Simulation summary

Q: What does RPBE//rev-vdW-DF2 give for AlClI adsorbed on the Al/Cu-terminated (101) surface of θ-CuAl₂ (remark: the same calculation in rev-vdW-DF2 missed its lab check)?
A: The ΔE_form (ref. Al(s), HCl(g), HI(g), H₂(g)) is -2.44 eV.

Task: estimate the HSE06 ΔSCF on r²SCAN+rVV10 geometries result for a surface N atom (bonded to H and Al, and to Ta of the adsorbate; accepting an H bond from N, donating an H bond to N; level with the adsorbate-free surface's top heavy atom) beside the adsorbed product of the step N-H* + N-Ta(NH2)4* → (N)2Ta(NH2)3* + NH3 (earlier: TaCl5 binds at N-H and loses Cl as HCl, then NH3 replaces the grafted group's Cl with NH2, releasing HCl (four times)) on AlN(10-10), with one NH2 on each top Al and one H on each top N (coverage 1.08 per nm²) (remark: its lab check passed, but had no case like this; one NH2 had gained or lost an atom beforehand, which the equation doesn't show; the product may have lower forms).
Answer: BE(N 1s) relative to E_vac of the surface prior to adsorption (single-line experimental calibration) 400.73 eV and binding energy offset of the nitrogen 1s photoemission peak from the substrate's own peak -0.21 eV

Q: What does DD-PBE0 on HSE06 geometries give for interstitial cobalt (Coᵢ) in α-Al₂O₃ (charge +1, spin 1, about S6 symmetry, nucleus: Al with 6 O at 1.84 to 1.97 Å, 3.68 Å from the atom with the most spin, mean of 6 alike) (remark: the sign means little, as η is near 1)?
A: The e²qQ/h of ²⁷Al is -2.28 MHz.

Q: What does r2SCAN give for a freestanding 2.96-nm-thick (110)-oriented thin film of Rh (Fm3̄m, no. 225) (decomposed using atomic-sphere projections, conduction along [11̄0] at 300 K, film of 22 atomic planes) (remark: magnetic here, unlike the bulk, perhaps spuriously; functionals differ widely on its moments)?
A: The G_surf/G_total (ballistic, surface states having over 75% of their weight within 5 Å of the surface) is 2 %.

Q: What does LAK on r²SCAN geometries give for an In atom (neighbours O at 2.06, 2.10, 2.16, 2.23 and 2.37 Å; nearest metal Zn at 3.14 Å; 4.61 Å from the defect) at an O vacancy (charge +1; the missing O was bonded to 2 In and 2 Zn; nearest metals Zn at 2.1 Å, In at 2.1 Å, Zn at 2.2 Å, In at 2.3 Å and Ga at 3.7 Å) in amorphous In-Ga-Zn oxide (In:Ga:Zn = 5:1:6) (remark: not checked against measurements; a learned potential made the glass; the structure isn't a minimum in HSE06; it may ionize in a larger cell; the isotropic part lacks core polarization; this form is never the stable one in HSE06)?
A: The Fermi contact term for ¹¹⁵In is 126 MHz, the smallest-magnitude eigenvalue of the In-115 hyperfine matrix is 124 MHz, the ¹¹⁵In hyperfine interaction along the principal axis of second-strongest coupling is 125 MHz and the largest-magnitude principal value of the ¹¹⁵In hyperfine tensor is 130 MHz.

Task: estimate the LC-ωPBE-D3(BJ)/SMD//B3LYP-D4 with no outer waters result for the aqueous conversion of [In(C3H4N2)2(OH)(H2O)3]²⁺ (octahedral, singlet, ligand bound by 2 ring N, protonated at ring N ×2) to [In(C3H4N2)2(OH)(H2O)4]²⁺ (pentagonal bipyramidal, singlet, ligand bound by 2 ring N, protonated at ring N ×2) (balanced by liquid water; ligand, in any protonation state: imidazole) (remark: not checked against measurements).
Answer: standard free energy change ΔG° at 25 °C 31.6 kJ/mol

Q: What does HSE06-D3(BJ)//r²SCAN+rVV10 give for the reaction O-AlMeCl* + H2O2 → O-AlCl(OMe)* + H2O (oxidant's insertion; following O-H* + AlMe2Cl → O-AlMeCl* + CH4; the grafted Al is bonded to one O and one OH of the surface) on (101) surface of α-cristobalite SiO₂ with 4.9 Q³ silanols per nm² (periodic cell with a 1.63 nm² cross section) (remark: not checked against measurements)?
A: The adsorption energy E_ads of the reactant (negative = exothermic) is -0.86 eV, the reaction energy from separated reactants to separated products is -3.78 eV, the reaction energy from separated reactants to separated products at the most favorable site found is -3.95 eV, the energy of the adsorbed products relative to the separated reactants, prior to desorption is -4.29 eV and the desorption energy E_des of the gaseous product is 0.51 eV.

Task: estimate the binary-encounter-Bethe (BEB) theory on G0W0 levels//ωB97X-D3(BJ) result for gaseous Sc(OH)(OiPr)2 (name: hydroxodiisopropoxoscandium) (remark: not checked against measurements).
Answer: total EI cross section (10 eV) 0.0303 Å², total EI cross section (12 eV) 0.893 Å², total EI cross section (15 eV) 3.51 Å², total EI cross section (20 eV) 9.48 Å², total EI cross section (30 eV) 18.0 Å² and total EI cross section (50 eV) 25.4 Å²

Task: estimate the r2SCAN result for interstitial O near the interface of amorphous Al2O3 on amorphous InGaZnO4 (4.4 Å into the amorphous InGaZnO4 from interface 1, bonded to 2 O at charge +2, bonded to 2 Ga + 1 Zn at charge -2, Fermi level at the VBM of amorphous InGaZnO4, against O2 molecules) (remark: one site in one model; the defect moves or rebonds away from this site; not converged with the cell's size; not checked against measurements).
Answer: formation energy, charge state -1 1.32 eV

Q: What does r2SCAN give for an In atom (bonded to 4 O at 2.00 to 2.12 Å) in In₂O₃ in the amorphous phase (defect-free, melt-quenched sample 7) (remark: such values missed their lab check, which had only other elements; a learned potential made the glass)?
A: The ¹¹⁵In C_Q is -201 MHz and the quadrupolar asymmetry is 0.16.

Q: What does r²SCAN+rVV10 give for an isolated B adatom on Mo(211) (remark: this method missed its lab check on barriers; the saddle lies beneath the surface; the slab's magnetism may be an artefact)?
A: The adatom migration barrier for hopping in the second most favourable direction is 1.915 eV.

Task: estimate the PBEsol ΔSCF on HSE06 geometries result for an O atom (bonded to 1 H at 0.98 Å, 1 Ga at 2.11 Å, 1 In at 2.24 Å and 1 Hf at 2.33 Å; bonded to the added H; 1.9 Å into the amorphous In3GaZn2O8 from the interface) at N on O's site with added H (charge +5; spin moment 1 μB; 1.8 Å into the amorphous In3GaZn2O8 from the interface) in a stack of amorphous HfO2 on amorphous In3GaZn2O8 (remark: atoms' shifts narrowly missed their lab check; one small model of the interface; includes a wider rearrangement of the stack; atoms move off their sites).
Answer: O 1s initial-state shift with respect to the average binding energy in the interior of the amorphous In₃GaZn₂O₈ without the defect 1.52 eV and final-state term in ΔEB(O 1s), taking the interior mean of the defect-free amorphous In₃GaZn₂O₈ as zero 0.51 eV

Task: estimate the optB86b-vdW on r²SCAN geometries result for substitutional iridium on the palladium site (Ir_Pd) in Pd₂Si (P6̄2m, no. 189) (energetically preferred site among the inequivalent ones) (remark: not checked against measurements).
Answer: solution energy of Ir relative to bulk Ir and bulk Pd 0.32 eV

Task: estimate the r2SCAN result for O_i point defect near the interface of a-HfO₂ on a-InGaZnO₄ (1.1 Å into the amorphous HfO2 from interface 2, bonded to 1 Hf + 1 O + 1 Zn at charge +2, bonded to 3 Hf at charge -2) (remark: one site in one model; one charge is only metastable; the glass itself may hold the carrier; its depth differs with its charge; the same calculation in HSE06 missed its lab check).
Answer: E(+1/0) − EV, with EV of amorphous InGaZnO₄ 0.03 eV

Q: What does HSE06 on r²SCAN geometries give for an O atom (bonded to 1 In and 3 Zn at 1.91 to 2.16 Å) in amorphous indium-zinc oxide (1:5 In:Zn) (defect-free, melt-quenched sample 6) (remark: such values missed their lab check; a learned potential made the glass)?
A: The nuclear quadrupole coupling constant C_Q of ¹⁷O is -0.76 MHz.

Q: What does HSE06 give for a pair made of substitutional sodium on the magnesium site and substitutional lithium on the magnesium site (Na_Mg–Li_Mg) in B1 MgO (charge 0, spin 1, about C2v symmetry, nucleus: O with 5 Mg at 2.07 to 2.13 Å and 1 Li at 2.11 Å, 3.02 Å from the atom with the most spin, mean of 2 alike) (remark: HSE06, which gave the structure, may spread the hole too far)?
A: The net p-electron spin within the atom's projector augmented-wave sphere is 0.073 electrons.

Q: What does r²SCAN on r²SCAN+rVV10 geometries give for I41/amd TiO₂ (anatase) as a freestanding (101) slab 6 cation layers thick (2×1, bare, 1 Ce for Ti per cell (39 Å²), dopants in the cation layer just beneath the outermost one) (remark: the same calculation in r2SCAN+rVV10 missed its lab check)?
A: The E_seg of Ce from mid-film, negative = favorable is -0.079 eV per Ce.

Q: What does DD-PBE0 on HSE06 geometries give for Si on C's site next to interstitial C in 4H-SiC (P63mc) (4H polytype, charge +1, spin 1/2, on the quasi-cubic site of C, about Cs symmetry, nucleus: C with 4 Si at 1.82 to 1.87 Å, 2.7 Å from the atom with the most spin, mean of 2 alike) (remark: this charge is never the stable one)?
A: The isotropic ¹³C hyperfine coupling constant is 13.1 MHz, the axial component b of the carbon-13 hyperfine tensor (A∥ = a + 2b) is 1.89 MHz and the net unpaired spin inside the atomic Voronoi polyhedron is 0.017 electrons.

Q: What does DD-r²SCAN give for substitutional vanadium on the lanthanum site in hexagonal La₂O₃ (overall spin moment 1 μB when the defect charge is +1, 2 μB when it is 0) (remark: the host also self-traps holes; such values missed their lab check)?
A: The Eem for hole capture at q = 0 (vertical, if radiative) is 1.81 eV and the E_abs for hole photoemission to the valence band from q = +1 (vertical) is 4.74 eV.

Task: estimate the r2SCAN result for an O atom (bonded to 1 In and 2 Ga; 1.56 Å from the defect) at interstitial H (charge -1; as a hydroxyl; nearest metals Ga at 2.4 Å, Ga at 2.5 Å, Ga at 2.6 Å, Ga at 2.6 Å and In at 2.8 Å) in amorphous indium-gallium oxide (1:2 In:Ga) (remark: not checked against measurements; a learned potential made the glass; metals trap two of the electrons, and in HSE06 such forms are almost never as stable as charge +1; includes a lasting rearrangement of the glass; without the cell's charged background, about 0.2 eV higher per unit of positive charge; with the core hole its sign may differ).
Answer: ΔEB(O 1s, initial state) with respect to the pristine-film O average 0.30 eV and initial-state O 1s core-level binding energy shift relative to the same atom in the defect-free structure 0.08 eV

Q: What does r2SCAN give for an O atom (bonded to 1 Ga and 3 Zn; 3.18 Å from the defect) at an O vacancy holding one H (charge +1; as H on metal; the missing O was bonded to 3 Ga; nearest metals Ga at 1.9 Å, Ga at 2.4 Å, Ga at 2.8 Å, Zn at 2.9 Å and Zn at 3.4 Å) in amorphous gallium-zinc oxide (1:1 Ga:Zn) (remark: not checked against measurements; a learned potential made the glass; without the cell's charged background, about 0.2 eV higher per unit of positive charge; with the core hole its sign may differ)?
A: The ΔEB(O 1s, initial state) with respect to the pristine-film O average is 0.16 eV and the initial-state O 1s core-level binding energy shift relative to the same atom in the defect-free structure is -0.30 eV.

Q: What does TASK give for the hydrogen interstitial (H_i) in the vicinity of the monolayer WS₂/a-HfO₂ interface (6.0 Å from interface 1 in a-HfO₂, bonded to 1 O for q = +1 and to 2 Hf for q = -1) (remark: one site in one model; shallow levels aren't counted; its depth differs with its charge)?
A: The stable net charge for a Fermi energy anywhere between the band edges of the WS₂ monolayer is 1 e.

Task: estimate the r²SCAN on HSE06 geometries result for a pair made of substitutional germanium on the zirconium site and substitutional aluminum on the zirconium site (Ge_Zr–Al_Zr) in m-ZrO₂ (charge 0, spin 1/2, about C1 symmetry, nucleus: O with 1 Al at 1.96 Å and 2 Zr at 2.02 to 2.04 Å, 2.5 Å from the atom with the most spin) (remark: a lower, rearranged state exists).
Answer: ¹⁷O CQ -0.64 MHz and net unpaired spin inside the atomic Voronoi polyhedron 0.053 electrons

Q: What does PBEsol on r²SCAN geometries give for vacancy-assisted osmium migration in HfB₂ (P6/mmm, no. 191) (Hf-site substitutional–vacancy pair, vacancy also on the Hf site) (remark: the same calculation in r2SCAN missed its lab check; may not be converged with the cell's size; an upper bound)?
A: The activation energy of diffusion at a fixed vacancy concentration is 4.97 eV.

Task: estimate the rev-vdW-DF2 result for the decomposition of chemisorbed or physisorbed Hf(NH₃)Br to surface-bound Hf(NH₂)Br and H on Hf/N-terminated HfN(100) (remark: this method missed its lab check; the barrier may be too low, as DFT didn't follow the whole path).
Answer: ETS − EIS, with the adsorbed reactant as initial state 0.34 eV

Q: What does rev-vdW-DF2 give for the band of the twist of CH2 bonded to C and S (mixed with the rock of CH3 bonded to C; one mode per cell) at the reacting site after the step EtSH → SEt* + H* (EtSH dissociates at a bond to H) on bare ruthenium (0001) substrate (lateral cell size 1.0 nm²) (remark: not checked against measurements; the product may have lower forms)?
A: The infrared intensity per cell for polarization perpendicular to the surface is 0.1 km/mol.

Task: estimate the harmonic transition-state theory on RPBE//rev-vdW-DF2 result for the dissociation of Si₂H₆* into SiH₃SiH₂* and H* on the Si-terminated HfSi(210) surface (lattice parameters b < c < a).
Answer: log10 γ at 300 °C, γ = reaction probability per gas-surface collision -0.2

Q: What does DD-PBE0 on HSE06 geometries give for a pair made of substitutional fluorine on the oxygen site and substitutional carbon on the oxygen site (F_O–C_O) in HfZrO₄ (Pc, no. 7) (polar orthorhombic phase, Hf and Zr in alternate (001) planes, charge -2, spin 1/2, on the O site with 1 Hf and 2 Zr at a mean 2.11 Å and the O site with 2 Hf and 2 Zr at a mean 2.19 Å, about C1 symmetry, nucleus: Hf with 7 O at 2.05 to 2.26 Å, 3.23 Å from the atom with the most spin) (remark: hardly checked against measurements for such a metal; the isotropic part lacks core polarization)?
A: The isotropic hyperfine coupling constant of ¹⁷⁷Hf is -7.85 MHz and the ¹⁷⁷Hf anisotropic hyperfine parameter b (A∥ = a + 2b) is 2.96 MHz.

Q: What does RPBE on r²SCAN+rVV10 geometries give for a zero-bias junction of FE Hf₀.₅Zr₀.₅O₂(001) (Pca2_1) with Ti-terminated TiN(111) on both sides (8 cation planes thick, ordered alloy, rock-salt TiN strained to fit the film, abrupt single-domain model, polarization counted from cubic fluorite, with 1 O added for each outermost cation at its top interface, at the bottom electrode) (remark: the same calculation in r2SCAN+rVV10 missed its lab check; a band edge is near the Fermi level in r2SCAN+rVV10, so carriers may spill into the film; electrons in the film probably pin an interface's barrier; includes any change in the interface's bonding)?
A: The change in electron Schottky barrier height on polarization reversal (P away from minus toward the electrode) is 0.44 eV.

Task: estimate the HSE06 on r²SCAN geometries result for a Zn atom (bonded to 4 O; 2.52 Å from the defect) at interstitial H (charge -1; as a hydroxyl; nearest metals Zn at 2.5 Å, In at 2.5 Å, Zn at 2.5 Å, In at 2.9 Å and Zn at 3.1 Å) in amorphous indium-zinc oxide (2:1 In:Zn) (remark: such values missed their lab check; a learned potential made the glass; it may ionize in a larger cell; metals trap two of the electrons, and in HSE06 such forms are almost never as stable as charge +1).
Answer: ⁶⁷Zn quadrupole coupling C_Q (eQV_zz/h) -28.2 MHz

Q: What does ωB97X-D3(BJ) give for the gas-phase encounter complex of Si(OCH₃)₃(CH₂CH₂CH₃) and SiCl(OSiH₃)₃ leading to SiCl(OCH₃)₂(CH₂CH₂CH₃) and Si(OCH₃)(OSiH₃)₃ (singlet; second reactant: a molecular model of a chloride; surface modeled: silica)?
A: The Si–O separation for the bond that undergoes scission in the reaction is 1.65 Å, the MBO of the Si–O bond that breaks in the reaction is 1.10, the Si–Cl separation for the bond that undergoes scission in the reaction is 2.06 Å, the MBO of the Si–Cl bond that breaks in the reaction is 1.10, the Si–Cl distance (bond formed in the reaction) is 4.87 Å and the Si-Cl MBO (bond formed on reaction) is 0.00.

Task: estimate the DD-PBE0 on HSE06 geometries result for a pair made of substitutional magnesium on the gallium site and substitutional calcium on the gallium site (Mg_Ga–Ca_Ga) in wurtzite GaN (charge 0, spin 1, about C1 symmetry, nucleus: Ga with 4 N at 1.92 to 1.96 Å, 4.02 Å from the atom with the most spin) (remark: the isotropic part lacks core polarization).
Answer: A_iso(⁶⁹Ga) -47.3 MHz and dipolar hyperfine coupling T(⁶⁹Ga) (A∥ = A_iso + 2T) 1.07 MHz